When C on Ge's site next to interstitial O in diamond-cubic Ge in Fd-3m (in its lowest form at each charge) is calculated with HSE06, the P_min (q = 0), lowest principal value of the elastic dipole tensor P_ij (P > 0 for expansion) is -10.8 eV, the second-largest principal component of the elastic dipole tensor for charge state 0 (positive if the defect expands the lattice) is -10.2 eV and the largest eigenvalue of the defect force-dipole tensor at charge 0 (positive when the defect expands the lattice) is 0.5 eV.
We ran PBEsol on calcium- and hafnium-codoped wurtzite Al0.67Sc0.33N, with 8.33% and 8.33% of cation sites occupied, respectively (stress-free, one quasi-random Al24Sc16Hf4Ca4N48 cell, single domain) (remark: not checked against measurements) and found that its e31 is -0.86 C/m², its e15 is -0.18 C/m² and its e31,eff of a substrate-clamped thin film is -5.07 C/m².
We ran transition-state theory on HSE06-D3(BJ)//r2SCAN+rVV10 on the reaction N2H4(g) → N2H3* + H* (dissociative adsorption; N2H3 goes to the Ga atom and H to the N atom) at two bonded surface atoms (bare Ga and bare N) on clean GaN(11-20) surface (1.14 nm² cell) (remark: r2SCAN+rVV10 missed its lab check on barriers) and found that its log10 of the reaction rate per free site (s⁻¹) from the gas phase at 1 Torr and 700 °C is 4.0, its log10 of the reaction rate per free site (s⁻¹) from the gas phase at 1 Torr and 900 °C is 3.7, its log10 of the reaction rate per free site (s⁻¹) from the gas phase at 1 Torr and 1100 °C is 3.6, its log10(k_f/s⁻¹) at 700 °C starting from the adsorbed pre-reaction complex is 6.2, its log10(k_f/s⁻¹) at 900 °C starting from the adsorbed pre-reaction complex is 7.6 and its log10(k_f/s⁻¹) at 1100 °C starting from the adsorbed pre-reaction complex is 8.6.
We ran RPBE//rev-vdW-DF2 on CCCHCCHO* dissociation to CCCHCCO* + H* at the (111) surface of copper and found that its E_TS − E_IS, with the adsorbed reactant as initial state is 1.08 eV.
When zinc blende Al0.67Sc0.33N with Mg on 8.33% of the cation sites and Hf on 8.33% of the cation sites (stress-free, one quasi-random Al24Sc16Hf4Mg4N48 cell) is calculated with r2SCAN+rVV10, the CN_eff(Al) is 4.0, the mean bond length of aluminum atoms is 1.918 Å, the CN_eff(Sc) is 3.9, the mean bond length of scandium atoms is 2.077 Å, the CN_eff(Mg) is 4.0 and the mean bond length of magnesium atoms is 2.089 Å.
When one Cl atom captured by the Ni monovacancy in Al1 Ni1 in No. 221 (Cl next to 8 Al and 6 Ni, including the vacancy's formation, Cl taken from HCl with release of H2, removed Ni referred to the pure element) is calculated with RPBE on rescaled r2SCAN geometries (remark: not checked against measurements), the solution energy without ZPE correction is 4.56 eV and the ZPE-corrected solution energy (ZPE from r2SCAN) is 4.53 eV.
When the bcc-W Σ25(534) STGB with tilt axis [11-2] is calculated with r2SCAN, the largest interstitial void radius, measured to the nearest nucleus is 2.12 Å.
When the reaction P=O + HF → P(F)-OH of one molecule with one P=O bond in BPSG with an atomic ratio B:P:Si = 3:2:14 (modeled as Si28B6P4O75) (at one 1.45 Å bond picked as typical, with the attacked P bonded to O at 1.45, O at 1.57, O at 1.57 and O at 1.58 Å, and the double bond's O to P at 1.45 Å, the 1st of 2 such) is calculated with rev-vdW-DF2 on r2SCAN+rVV10 geometries (remark: not checked against measurements; the glass is a bond-switching model), the encounter complex energy relative to the infinitely separated molecule and glass is -0.59 eV.
We ran PBE0-D3(BJ) on gaseous NbBr3 and found that its broken-symmetry singlet–triplet energy difference, E(BS singlet) − E(triplet) is 24.0 kJ mol⁻¹.
We ran r2SCAN+rVV10 on the reaction BH3(g) → BH2* + H* (dissociative adsorption) at the two atoms of one dimer (bare Si and bare Si) on clean Si(001)-2×1, strained by +1.5% in its plane (2.44 nm² cell) and found that its zero-point correction to E_a from the adsorbed state is -0.05 eV, its ZPE(TS) − ZPE(separated reactants) is 0.06 eV, its zero-point energy correction to the adsorption energy before reaction is 0.11 eV and its ΔZPE of reaction (separated reactants → product) is 0.07 eV.
We ran HSE06 ΔSCF on r2SCAN geometries on the V_In-Zr_In associate in cubic In2O3 (charge -2, on the In site with 6 O at 2.18 Å and the In site with 6 O at 2.13 to 2.23 Å, atom: O with 1 Zr at 2.06 Å and 2 In at 2.07 to 2.11 Å, 2.1 Å from the defect) (remark: such values missed their lab check) and found that its ΔBE(O 1s) vs. defect-free bulk is -1.05 eV.
We ran DD-PBE0 on chlorine incorporated in place of oxygen in an amorphous oxide of In, Ga and Zn in the atomic ratio 2:1:1 (at an O site originally bonded to Zn at 1.94 Å, In at 2.12 Å, In at 2.14 Å, In at 2.19 Å) (remark: a learned potential made the glass; not checked against measurements; one site in one model; includes a lasting rearrangement of the glass) and found that its charge-state transition level (+/-) under the CBM is -0.16 eV.
When a (100)-oriented TiO2/GeO2 superlattice in the rutile structure (5 and 1 cation planes in turn, stress-free, space group P2/m, the ideal rutile cell's axes, single domain at 0 K and fixed strain) is calculated with LDA (remark: the same calculation in r2SCAN+rVV10 missed its lab check; undoped rutile TiO2 comes out much too soft), the smallest principal value of the zero-frequency dielectric tensor is 57.4, the principal static dielectric constant ε_2 (ε_1 ≤ ε_2 ≤ ε_3) is 87.4 and the highest principal value of the static permittivity tensor is 218.
We ran r2SCAN+rVV10 on Zr(NEtMe)4 adsorbed on amorphous SiO2 with 4.1 OH per nm² (coverage 0.69 per nm², intact) (remark: one small patch, and a learned potential made the glass; the surface is metastable, as it has a lower form; at best metastable, as a reacted form is lower in r2SCAN+rVV10) and found that its surface deformation energy is 0.39 eV, its deformation energy of the adsorbate is 0.37 eV, its interaction energy of adsorbate and substrate frozen in their adsorbed geometries is -2.24 eV and its E_c^nl contribution to E_ads is -0.68 eV.
We ran HSE06 on r2SCAN geometries on an In atom (neighbours O at 2.15, 2.16, 2.17 and 2.17 Å; nearest metal In at 3.24 Å; 1.95 Å from the defect) with the most spin in its sphere at an O vacancy (charge +1; the missing O was bonded to 3 In; nearest metals In at 2.0 Å, In at 2.2 Å, In at 2.3 Å, In at 3.1 Å and In at 3.6 Å) in amorphous In-Ga-Zn oxide (In:Ga:Zn = 10:1:1) (remark: not checked against measurements; a learned potential made the glass; it may ionize in a larger cell; this method's Ga and In couplings were 30 to 70% too small in two measured radicals; the isotropic part lacks core polarization; this form is never the stable one in HSE06) and found that its ¹¹⁵In Fermi contact hyperfine coupling is 2657 MHz, its A_min(¹¹⁵In) (hyperfine principal value of smallest magnitude) is 2581 MHz, its principal hyperfine parameter A_ii of ¹¹⁵In (second largest in magnitude) is 2588 MHz and its ¹¹⁵In hyperfine coupling tensor principal component (largest in magnitude) is 2802 MHz.
When O-vacancy defect near the interface between Al2O3 and Al0.25Ga0.75N(0001) (0.8 Å into the amorphous Al2O3 from interface 1, the Ga face, (0001), of Al0.25Ga0.75N against Al2O3, total charge 0, reaction: the O vacancy + H2 → 2 H on its cations) is calculated with HISS (remark: one path at one site in one model; an end point may not be fully relaxed; the path dips below its end; the products have a lower arrangement; not checked against measurements), the reaction energy ΔE_r (E_FS − E_IS) is -0.44 eV.
We ran ωB97X-D3(BJ) on the gas-phase abstraction Cu(iPr-amd) + Cl → Cu(CH3CH(CH3)NC(CH3)NC(CH3)CH3) + HCl (iPr-amd: N,N'-diisopropylacetamidinate) and found that its entropy of the doublet transition state relative to the separated reactants at 298 K and 1 bar is -120.8 J/(mol K) and its ZPVE term in the enthalpy barrier for the doublet channel with respect to infinitely separated reactants is -14.2 kJ mol⁻¹.
When the recoil ejection of CH from the surface of 4H-SiC(000-1), with one H on each top C atom (kick along the outward normal to the group CH as a whole, which has 3 C-Si bonds to the surface and whose C lies 1.10 Å below the highest atom, 0.98 nm² cell at 0 K) is calculated with RPBE on r2SCAN geometries (remark: not checked against measurements), the neutral CH removal energy at frozen geometry is 9.63 eV.
When an isolated pair of neutral Os atoms (lowest electronic state found, relative to the separate atoms) is calculated with scalar-relativistic PBE0 (remark: not checked against measurements; lacks spin-orbit coupling, which matters here), the pair potential V(r) at r = 1.1 Å is 174.3 eV, the pair potential V(r) at r = 1.2 Å is 104.0 eV, the pair potential V(r) at r = 1.3 Å is 60.80 eV, the pair potential V(r) at r = 1.4 Å is 34.14 eV, the pair potential V(r) at r = 1.5 Å is 17.92 eV and the pair potential V(r) at r = 1.6 Å is 8.175 eV.
When interstitial H in the near-interface region of a pseudomorphic Al0.5Ga0.5N/GaN(0001) heterostructure (2.4 Å into the Al0.5Ga0.5N from interface 1, the Ga face, (0001), of GaN against Al0.5Ga0.5N, bonded to 1 N at charge +1, bonded to 2 Al + 1 Ga at charge -1, Fermi level at the VBM of GaN, against H2 molecules) is calculated with r2SCAN (remark: one site in one model; its depth differs with its charge; not checked against measurements), the E_form(q = +1) is -0.07 eV.
We ran r2SCAN on a Ga atom (bonded to 4 O at 1.83 to 1.85 Å) in amorphous InGaZnO4 of low density (5.24 g/cm³) (defect-free, quenched sample 6) (remark: such values missed their lab check; a learned potential made the glass) and found that its ⁷¹Ga NMR quadrupolar coupling parameter C_Q is -14.2 MHz and its quadrupolar asymmetry parameter η_Q is 0.89.
When the reaction SiHCl* → SiCl* + H* on Si-terminated tetragonal MoSi2(112) is calculated with harmonic transition-state theory on r2SCAN+rVV10//rev-vdW-DF2 (remark: the same calculation in rev-vdW-DF2 missed its lab check on barriers; the surface itself rearranges; the barrier may be too low, as DFT didn't follow the whole path), the lg(k_rev/s⁻¹) at 300 °C, site-normalised, unit coverages is 5.5.
We ran ωB97M-V//r2SCAN+rVV10 on bis(ethylcyclopentadienyl)ruthenium adsorbed on a full inhibitor layer of aniline (bound by aniline + OH* → C6H6N* + H2O; 2.3 per nm²), less one molecule per cell, on hydroxylated monoclinic ZrO2(-111), with 4.5 bridging OH per nm² (1.33 nm² cell) (remark: not checked against measurements) and found that its adsorption energy for molecular (undissociated) adsorption, negative if favourable is -1.37 eV.
We ran B3LYP-D4/C-PCM with no outer waters on aqueous [Hg(C3H4N2)(H2O)5]²⁺ (distorted octahedral, singlet, ligand bound by 1 ring N, protonated at ring N; ligand, in any protonation state: pyrazole) and found that its oxygen–hydrogen bond length for the most positive hydrogen is 0.973 Å, its zero-point vibrational energy is 503.2 kJ mol⁻¹ and its CN of Hg is 6.
We ran r2SCAN with HSE06 band edges on the Ta_i defect in cubic BAs (remark: a lower state may be missing; a charge may not be stable) and found that its highest stable charge q is 2 e.
When an In atom (bonded to 5 O; 3.49 Å from the defect) at an O vacancy holding one H (charge -1; as H on metal; the missing O was bonded to 2 In and 2 Zn; nearest metals Ga at 1.6 Å, In at 1.6 Å, Zn at 2.1 Å, Ga at 3.2 Å and Zn at 3.4 Å) in amorphous In-Ga-Zn oxide (In:Ga:Zn = 3:1:1) is calculated with r2SCAN (remark: not checked against measurements; a learned potential made the glass; it may ionize in a larger cell; metals trap two of the electrons, and in HSE06 such forms are almost never as stable as charge +1; without the cell's charged background, about 0.2 eV higher per unit of positive charge; with the core hole its sign may differ), the initial-state ΔBE(In 1s) vs. the In mean in the defect-free film is -0.24 eV and the initial-state In 1s core-level shift (CLS) from the same atom's binding energy in the pristine structure is -0.21 eV.
We ran r2SCAN-D4/SMD//B3LYP-D4 on the aqueous cleavage of the Si-N bond of Si(NH2)2(OH)-NHSiH3 (a cluster model of silicon nitride) by NH2OH (by its O) (3 further explicit waters, etchant at 1 mol/L, associative path) (remark: this method missed its lab check; probably overstates the barrier, as another protonated group would leave first; ωB97M-V's Si-N barriers are far below those from measured etch rates) and found that its largest free energy barrier at 25 °C measured from the reactants or any preceding minimum is 51.7 kJ mol⁻¹ and its common logarithm of the transition-state theory (TST) rate per bond per second in 1 molar etchant at 25 °C is 3.7.
We ran vdW-DF2 on C2H5SH adsorbed on bare Ni(111) (coverage 1.20 per nm², intact) (remark: at best metastable, as a reacted form is lower in r2SCAN+rVV10) and found that its min. d(S–Ni), adsorbate S to surface Ni is 2.31 Å.
We ran RPBE//rev-vdW-DF2 on the surface reaction SiHN(C(CH3)(NCH(CH3)2))(CH(CH3)2)(ads) → SiN(C(CH3)(NCH(CH3)2))(CH(CH3)2)(ads) + H(ads) on δ-Ni2Si(100) with Ni termination (lattice parameters b < a < c) (remark: the surface itself rearranges; the top lies below the separated reactants or products) and found that its E_TS − E_IS, with the adsorbed reactant as initial state is -0.13 eV.
We ran ωB97M-V//ωB97X-D3(BJ) on the reactant-complex minimum on the gas-phase potential energy surface for the addition WOCl4 + H2O → W(OH)2Cl4 (singlet) (remark: not checked against measurements) and found that its enthalpy relative to the separated reactants at 298 K is -63.9 kJ mol⁻¹.
When the gas-phase dissociation Ir(C5Me5)(CO)2⁻ → Ir(CO)2 + C5Me5⁻ is calculated with ωB97M-V//ωB97X-D3(BJ) (remark: not checked against measurements; the ion is at best metastable; a dipole-bound anion wouldn't show in this basis), the dissociation energy (T = 0 K) is 2.71 eV.
When gamma-CuTi-type ZrAg (r2SCAN structure) is calculated with LAK, the areal ballistic conductance for transport normal to the (001) plane is 0.458 ×10¹⁵ S/m², the areal ballistic conductance for transport normal to the (100) plane is 0.590 ×10¹⁵ S/m², the areal ballistic conductance for transport normal to the (110) plane is 0.565 ×10¹⁵ S/m², the areal ballistic conductance for transport normal to the (101) plane is 0.573 ×10¹⁵ S/m² and the areal ballistic conductance for transport normal to the (111) plane is 0.565 ×10¹⁵ S/m².